Computed values

compound & symmetry & method & result \\
\hline
Ta$_{6}$Mo$_{5}$Au & Immm & r²SCAN & absorptive part of the interband relative permittivity at 0.5 eV 114; absorptive part of the interband relative permittivity at 0.75 eV 69; absorptive part of the interband relative permittivity at 1 eV 47; absorptive part of the interband relative permittivity at 1.25 eV 44; absorptive part of the interband relative permittivity at 1.5 eV 40; absorptive part of the interband relative permittivity at 2 eV 30 \\
BaCuAgAs$_{2}$ & I-4m2 & r²SCAN & absorptive part of the interband relative permittivity at 0.5 eV 13; absorptive part of the interband relative permittivity at 0.75 eV 16; absorptive part of the interband relative permittivity at 1 eV 17; absorptive part of the interband relative permittivity at 1.25 eV 24; absorptive part of the interband relative permittivity at 1.5 eV 16; absorptive part of the interband relative permittivity at 2 eV 12 \\
YAu$_{2}$InGa & P4/nmm & r²SCAN & absorptive part of the interband relative permittivity at 0.5 eV 55; absorptive part of the interband relative permittivity at 0.75 eV 33; absorptive part of the interband relative permittivity at 1 eV 21; absorptive part of the interband relative permittivity at 1.25 eV 14; absorptive part of the interband relative permittivity at 1.5 eV 15; absorptive part of the interband relative permittivity at 2 eV 13 \\
Ba$_{2}$AgSb$_{3}$ & Fmmm & r²SCAN+rVV10 & absorptive part of the interband relative permittivity at 3 eV 11; absorptive part of the interband relative permittivity at 5 eV 6.0 \\